Computed values

We ran harmonic transition-state theory on RPBE//rev-vdW-DF2 on the reaction Co(iPr-amd)* → Co(CH3CH(CH2)NC(CH3)NCH(CH3)CH3)* + H* on Al/Co-terminated CoAl(110) (iPr-amd: N,N'-diisopropylacetamidinate) (remark: the program warned about an electronic state) and found that its log10 of the forward rate constant in s⁻¹ (200 °C) is 12.3, its log10 of the forward rate constant in s⁻¹ (300 °C) is 12.7, its log10 of the forward rate constant in s⁻¹ (400 °C) is 13.0 and its log10 of the backward rate constant in s⁻¹ (300 °C, per site at unit coverages) is 7.9.
When the reaction Al(EtCp)I2* → Al(EtCp)I* + I* on Al/Ir-terminated IrAl(110) is calculated with harmonic transition-state theory on optB88-vdW//rev-vdW-DF2 (remark: the same calculation in rev-vdW-DF2 missed its lab check on barriers; the barrier may be too low, as DFT didn't follow the whole path; the barrier may be far too high, as the path may not begin at the reactant's lowest pose), the log10 of the forward rate constant in s⁻¹ (200 °C) is 9.2, the log10 of the forward rate constant in s⁻¹ (300 °C) is 10.0, the log10 of the forward rate constant in s⁻¹ (400 °C) is 10.5, the log10 of the backward rate constant in s⁻¹ (300 °C, per site at unit coverages) is 6.8 and the log10 of the reaction probability per collision from the gas (300 °C) is 0.0.
We ran harmonic transition-state theory on RPBE//rev-vdW-DF2 on splitting of chemisorbed Al(C<sub>2</sub>H<sub>5</sub>)<sub>3</sub>Cl into adsorbed Al(C<sub>2</sub>H<sub>5</sub>)<sub>3</sub> and a chlorine adatom on Al-terminated Al<sub>3</sub>Ti(110) (remark: only an estimate, as no saddle converged; a reactant or product has no intact minimum; further bonds break past the saddle) and found that its log10 of the forward rate constant in s⁻¹ (200 °C) is 8.7, its log10 of the forward rate constant in s⁻¹ (300 °C) is 9.5 and its log10 of the forward rate constant in s⁻¹ (400 °C) is 10.1.
We ran harmonic transition-state theory on r2SCAN+rVV10//rev-vdW-DF2 on the surface reaction IrCl(ads) + H(ads) → Ir(ads) + HCl(ads) on Ir(111) (remark: the same calculation in rev-vdW-DF2 missed its lab check on barriers; only an estimate, as no saddle converged) and found that its log10 of the forward rate constant in s⁻¹ (200 °C, per site at unit coverages) is -10.7, its log10 of the forward rate constant in s⁻¹ (300 °C, per site at unit coverages) is -6.5, its log10 of the forward rate constant in s⁻¹ (400 °C, per site at unit coverages) is -3.5 and its log10 of the backward rate constant in s⁻¹ (300 °C, per site at unit coverages) is 11.8.